Within RPBE on rescaled r2SCAN geometries, a free-standing 0.8 nm thick (100) film of CuAl2 (space group I4/mcm) (8 atomic layers, both faces Al-terminated and cut 1.09 Å above the next Al layer, with 3.5 H atoms/nm² adsorbed in an ordered layer on the top face) (remark: not checked against measurements) is found to have an adsorption energy per H atom (against ½ H2, negative if bound, without zero-point energy) of 0.08 eV.